Computed values

an interstitial O2 molecule in amorphous In-Ga-Zn oxide (In:Ga:Zn = 1:3:6), at a site beside a void where it rests at charge 0 as a triplet O2 molecule, with O bonded to no metal, and O bonded to Zn at 2.43 Å by DD-PBE0 (remark: a learned potential made the glass; not checked against measurements, and a related check on crystals missed; one site in one model) => effective correlation energy U 0.18 eV
InGaZnO4 with an amorphous structure, In atom (bonded to 6 O at 2.12 to 2.59 Å), quenched sample no. 7, free of defects by LAK on r2SCAN geometries (remark: such values missed their lab check, which had only other elements; a learned potential made the glass) => quadrupole coupling C_Q of ¹¹⁵In -183 MHz
bare germanium (001) wafer surface, 2×1 reconstructed, reaction AsH3(g) → AsH2* + H* (dissociative adsorption) at the two atoms of one dimer (bare Ge and bare Ge), 2.56 nm² slab cell by r2SCAN+rVV10 (remark: this method missed its lab check on barriers) => activation barrier (from the adsorbed state) 0.70 eV, transition-state energy (relative to the separated reactants) -0.12 eV, reverse barrier 1.64 eV
a-InGaZnO (In:Ga:Zn = 1:2:1), O atom (bonded to 1 In and 2 Ga; 2.74 Å from the defect) at an O vacancy holding two H (charge +2; as one H on metal and a hydroxyl; the missing O was bonded to 1 In, 2 Ga and 1 Zn; nearest metals Zn at 1.8 Å, In at 2.0 Å, Ga at 2.4 Å, Ga at 2.8 Å and Ga at 3.2 Å) by r2SCAN meta-GGA (remark: not checked against measurements; a learned potential made the glass; includes a lasting rearrangement of the glass; without the cell's charged background, about 0.2 eV higher per unit of positive charge; with the core hole its sign may differ) => initial-state O 1s binding-energy shift (relative to its element's mean in the defect-free film) 0.18 eV, initial-state O 1s binding-energy shift (relative to the same atom without the defect) 0.30 eV
Zr_Hf defect at the head-to-tail 90° (011) domain wall in Pca21 HfO2, b↔c twin, twin operation (a,c,b), charge state 0, defect at (0, 0, 0) in the nonpolar parent cell, wall area 74 Å² per defect, O atoms remain in their cation tetrahedra during wall motion by LDA on r2SCAN+rVV10 geometries (remark: not checked against measurements) => barrier for the wall to step through the defect (easier direction) 0.077 eV, barrier for the wall to step through the defect (harder direction) 0.092 eV, highest overall climb for the wall to pass the defect (easier direction) 0.098 eV, highest overall climb for the wall to pass the defect (harder direction) 0.101 eV, barrier for the same area of wall without the defect 0.088 eV
asymmetric Σ3 (55-1)/(117) tilt boundary about [1-10] in face-centred cubic iridium by RPBE (remark: the same calculation in r2SCAN missed its lab check) => grain boundary energy 1.140 J/m²
CH3C(O)CC(CH)O/Mo(110) adsorption system by rev-vdW-DF2 => net Bader charge on the adsorbate -2.50 e, work function change on adsorption (one adsorbate per 1.12 nm²) -0.40 eV, highest harmonic wavenumber of the adsorbate 3043 cm-1
an adlayer of atomic Mo on Si-terminated Mo5Si3(110), 1.01 nm² cell by rev-vdW-DF2 (remark: not checked against measurements; lies above a mixture of thinner and denser layers in rev-vdW-DF2) => mean formation energy per adsorbate (4.0 per nm², against Mo(s)) 1.08 eV, mean formation energy per adsorbate (6.0 per nm², against Mo(s)) 0.92 eV, mean formation energy per adsorbate (8.0 per nm², against Mo(s)) 0.86 eV, mean formation energy per adsorbate (9.9 per nm², against Mo(s)) 0.78 eV, mean formation energy per adsorbate (11.9 per nm², against Mo(s)) 0.65 eV
amorphous oxide of In and Zn in the atomic ratio 1:3, Zn atom (neighbours O at 1.90, 1.96 and 1.97 Å; nearest metal Zn at 2.73 Å; 3.1 Å from the defect) at an O vacancy holding one H (charge 0; as H on metal; the missing O was bonded to 2 In and 2 Zn; nearest metals Zn at 2.0 Å, In at 2.1 Å, In at 2.4 Å, Zn at 3.0 Å and Zn at 3.1 Å) by r2SCAN meta-GGA (remark: not checked against measurements; a learned potential made the glass; the isotropic part lacks core polarization; this form is never the stable one in HSE06) => isotropic ⁶⁷Zn hyperfine coupling 21.5 MHz, principal ⁶⁷Zn hyperfine value (smallest in size) 10.8 MHz, principal ⁶⁷Zn hyperfine value (middle in size) 18.1 MHz, principal ⁶⁷Zn hyperfine value (largest in size) 35.6 MHz
fluorinated monoclinic HfO2(-111), with 18.3 F per nm², ligand transfer F* + BBr3 → Br* + BFBr2, which hands Br to a top Hf atom (originally bonded to 5 F and 3 O), 1.31 nm² cell by ωB97M-V//r2SCAN+rVV10 (remark: r2SCAN+rVV10 missed its lab check on barriers; a lower path may exist; a surface atom is also pulled from its site; the starting site has a lower form; the surface is metastable, as it has a lower form) => activation barrier (from the adsorbed state) 0.92 eV, transition-state energy (relative to the separated reactants) 0.44 eV, reverse barrier (from the adsorbed products) 0.65 eV
slab model of the monoclinic ZrO2 (001) surface (P21/c, free-standing, 8 cation layers), 2 H2O adsorbed on each surface per 27 Å² cell by one-shot HSE06 on r2SCAN+rVV10 orbitals and geometries (remark: not checked against measurements) => energy relative to the bulk monoclinic (P21/c) phase and free H2O at 0 K 5.2 meV per cation
ZrIn2 (space group I41/amd), r2SCAN-optimized geometry by HSE06 + Boltzmann transport with a constant mean free path (remark: not checked against measurements) => transverse orbital magnetoresistance Δρ/ρ (averaged over three axes, with field times mean free path at 100 T nm) 2.9 %, transverse orbital magnetoresistance Δρ/ρ (averaged over three axes, with field times mean free path at 1000 T nm) 61 %, longitudinal orbital magnetoresistance Δρ/ρ (averaged over three axes, with field times mean free path at 100 T nm) 1.4 %, longitudinal orbital magnetoresistance Δρ/ρ (averaged over three axes, with field times mean free path at 1000 T nm) 29 %